Q: What does r2SCAN give for the W-Ru compound WRu2 (space group C2/m, monoclinic)?
A: The interband contribution to ε2 at 0.5 eV is 78, the interband contribution to ε2 at 0.75 eV is 76, the interband contribution to ε2 at 1 eV is 62, the interband contribution to ε2 at 1.25 eV is 53, the interband contribution to ε2 at 1.5 eV is 47 and the interband contribution to ε2 at 2 eV is 43.